VNi2Zn (space group P4/mmm); GGA-PBEsol; ΘD (elastic) 479.8 K
ordered Sn0.75Ge0.25S2 (space group C2); LDA (remark: doubtful: it relaxed to a cell whose proportions differ from the given one's by over 8%); longitudinal wave velocity of the polycrystalline aggregate 3.271 km s⁻¹; polycrystalline shear wave velocity 1.870 km s⁻¹; ΘD (elastic) 213.6 K
Zn2Cd3SeS4 (space group Cm); r²SCAN; formation energy per atom -0.86 eV atom⁻¹
TiTa2CN2 (space group P-3m1); r²SCAN; calculated band-gap energy 0.00 eV
HfRuCoZn (space group F-43m), on the lattice of HfRuCoAl; HSEsol; calculated band-gap energy 0.00 eV
ordered Hf1.5Zr0.5Rh (space group P4/mmm), on the lattice of Hf3TaRh2; LDA; DOS near EF (about ±0.2 eV) 0.763 states/eV per atom
CaFeOSe (space group P21); GGA-PBEsol; Voigt–Reuss–Hill shear modulus 26.84 GPa; Young's modulus E in the Hill approximation 70.89 GPa; ν_VRH 0.321; longitudinal wave velocity of the polycrystalline aggregate 4.800 km s⁻¹; polycrystalline shear wave velocity 2.466 km s⁻¹; ΘD (elastic) 314.0 K
K2Ag4BiAs (space group Pmm2); PET-MAD-S 1.6 (machine-learned potential); bulk modulus K 21 GPa
Ti4NbCo (space group P4/mmm), +4.5% shear strain between [001] and [100]; MACE-MPA-0 (machine-learned potential) (remark: without LO-TO splitting); ω_max(Γ) 262 cm-1
ordered ZnSe0.125Te0.875 (space group P-4m2); GGA-PBEsol; ΘD (elastic) 229.6 K
Sc3TiCu4 (space group P4/mmm); GGA-PBEsol; magnetic moment per atom 0.09 μB/atom
Nb4Ni4Si3Ge (space group I4mm); GGA-PBEsol; longitudinal wave velocity of the polycrystalline aggregate 6.731 km s⁻¹; polycrystalline shear wave velocity 3.652 km s⁻¹; ΘD (elastic) 509.6 K